First-principles data

amorphous InGaZnO4, O atom (bonded to 1 In, 1 Ga and 1 Zn; to 2 Ga and 1 Zn without the defect; 2.79 Å from the defect) at interstitial H (charge +1; as a hydroxyl; nearest metals Ga at 2.3 Å, In at 2.5 Å, Zn at 2.5 Å, In at 2.8 Å and In at 3.4 Å) | r2SCAN meta-GGA (remark: not checked against measurements; a learned potential made the glass; includes a lasting rearrangement of the glass; without the cell's charged background, about 0.2 eV higher per unit of positive charge; with the core hole its sign may differ) | initial-state O 1s core-level binding energy shift relative to the O average in the defect-free film -0.54 eV | O 1s binding energy shift in the initial-state approximation, relative to the same atom without the defect -0.39 eV
pristine GaAs(110), C atom (in CH3; bonded to 3 H, and to Ga of the surface) of the adsorbed product of the step AlMe3 → AlMe2* + Me*, coverage = 0.74/nm2 | r²SCAN+rVV10 (remark: the product may have lower forms) | interatomic distance between bonded C and H atoms 1.09 angstrom | d(C–Ga_surf) 1.97 angstrom | z coordinate relative to the highest non-hydrogen atom of the slab without adsorbate 1.6 angstrom
reaction Co(tmeda)Cl2* + SiI3* → Co(tmeda)Cl* + SiClI3* on Si-terminated CoSi2(111), tmeda: tetramethylethylenediamine | rev-vdW-DF2 (remark: this method puts whole depositions too far uphill) | ΔE_rxn (species adsorbed separately) 0.44 eV
amorphous In-Zn oxide (In:Zn = 2:1), O atom (bonded to 2 In and 2 Zn; 3.77 Å from the defect) at an O vacancy (charge 0; the missing O was bonded to 4 In; nearest metals In at 1.4 Å, In at 2.0 Å, In at 2.4 Å, In at 2.8 Å and Zn at 3.7 Å) | LAK on r²SCAN geometries (remark: such values missed their lab check; a learned potential made the glass) | electric quadrupole coupling constant C_Q of the O-17 nucleus -1.81 MHz
gaseous BMe2(NHtBu), name: (tert-butylamino)dimethylborane | CCSD(T)//ωB97X-D3(BJ) (remark: not checked against measurements) | adiabatic IP 8.71 eV
HCN adsorbed on Si-terminated tetragonal WSi2(112) precovered with 14.5 Si per nm², 1.24 nm² cell | optB88-vdW//rev-vdW-DF2 (remark: the same calculation in rev-vdW-DF2 missed its lab check on clean surfaces; an adsorbed state may be short-lived; the surface itself rearranges; the search may have missed a lower arrangement of the layer) | change in adsorption energy relative to the clean surface (positive = weaker binding) -0.17 eV
amorphous ZrF4, reaction Zr(C2H5)2* + 2 F* → Zr vacancy + ZrF2(C2H5)2(g) at a top Zr atom (originally bonded to 6 F), 1.39 nm² cell | ωB97M-V//r²SCAN+rVV10 (remark: not checked against measurements; one site of one small amorphous model) | energy to desorb the etch product 3.01 eV
Si(100)-(2×1), with one F on each dimer atom, etch step (*Ge)2(*GeF)SiF + F2(g) → (*Ge)(*GeF)SiF2 + *GeF (F2 breaking the Si-Ge back bond; Ge in place of three of the site's Si neighbours), 1.18 nm² cell | r²SCAN+rVV10 | ZPE correction to the reaction energy (separated reactants → product) 0.06 eV
SiH3Cl(a) → SiH3(a) + Cl(a) on Si-terminated Mo3Si(110) predosed to a coverage of 17.0 O atoms/nm², surface cell area 1.35 nm² | harmonic transition-state theory on RPBE//rev-vdW-DF2 (remark: the layer has a lower arrangement that the search missed; the barrier may be too high, as the path starts above the reactants' lowest state; the surface itself rearranges; counts from the reactant's rearranged layer; the top may be too high, as its layer is in a higher form than the reactant's; the search may have missed a lower arrangement of the layer; may include a further rebuilding of the surface) | log10 of the reactive sticking coefficient at 300 °C, neglecting site blocking by the layer -35.4
regular As-As bond with an added H atom near the Al2O3/As-terminated GaAs(001) interface, depth 1.0 Å in the GaAs, upper As-terminated (001) face against Al2O3, interface 1 | HISS (remark: one site in one model; shallow levels aren't counted; includes a wider rearrangement of the stack) | thermodynamically stable charge state for EF at the GaAs valence band maximum 1 e | stable charge state at the CBM of GaAs -1 e
fluorinated monoclinic HfO2(001), with 7.6 bridging F per nm², recoil ejection of Hf from the surface, kick 50° from the outward normal at a random open azimuth to the Hf atom, which has 4 Hf-O and 2 Hf-F bonds to the surface and lies 1.13 Å below the highest atom, 1.06 nm² cell at 0 K | r²SCAN molecular dynamics (remark: not checked against measurements; may be off, as the trajectory didn't conserve energy well) | estimated outward kinetic energy Ek retained by HfO2 after ejection by a recoil of 36.23 eV 1.34 eV
wurtzite AlN (P63mc), Ag on Al's site, net spin 2 μB at charge 0 and 1 μB at charge -1 | DD-r²SCAN | generalised configuration coordinate offset ΔQ between the 0 and -1 charge states 1.02 amu^½ Å | largest atomic displacement between the 0 and -1 charge states 0.06 angstrom
decomposition of *CCHCHCHC to *CHCHCHC and *C on N-modified Ir(111) (N adatom coverage 3.9 nm⁻²), surface cell area 1.03 nm² | harmonic transition-state theory on RPBE//rev-vdW-DF2 (remark: the barrier may be too high, as the path starts above the reactants' lowest state; the saddle has no imaginary mode on a rigid slab; the layer rearranges into a higher form than its reference, and a lower one may exist) | log10 of the forward rate coefficient in s⁻¹ at 200 °C -7.0 | log10 of the forward rate coefficient in s⁻¹ at 300 °C -3.5 | log10 of the forward rate coefficient in s⁻¹ at 400 °C -1.1 | common logarithm of the rate constant of the back reaction in s⁻¹ per site, at 300 °C and unit coverages 9.3
Y2O3 glass, reaction Y-O + NH3 → Y-NH2 + H-O of one molecule with one Y-O bond, single representative site, r(Y–O) = 2.44 Å, 6 O on the attacked Y, 4 Y on the leaving O, angles to the bond 100°/106°/142° | r²SCAN+rVV10 (remark: barely checked against measurements; a learned potential made the glass; other bonds change too; probably about 0.2 eV too low, to judge by coupled cluster on molecules; the search is unsure in glasses with a metal; includes the molecule's move from another atom, where it may react more easily; the attacked bond doesn't fully break) | activation energy relative to the molecule's lowest-energy state next to the bond 1.50 eV
3R-MoS2 (R3m), In on Mo's site | HSE06 hybrid DFT (remark: a charge may not be stable; not checked against measurements) | transition level ε(-2/-3) measured down from the CBM 0.05 eV
monoclinic ZrO2 (P21/c), N on O's site next to Ta on Zr's site, in its lowest form at each charge | DD-r²SCAN (remark: the pair may not be bound; the supercell may bias an open shell's anisotropy; not checked against measurements) | slope of defect formation energy vs. (001) biaxial tensile strain, charge state +3, Fermi level at VBM 80 meV/% | dE_f/dε (uniaxial stress ∥ [100], tensile ε > 0, q = +3, EF = E_VBM) 59 meV/%